DFT results

PBEsol run on V6Sn2C in No. 164 finished: heat of formation = -0.27 eV per atom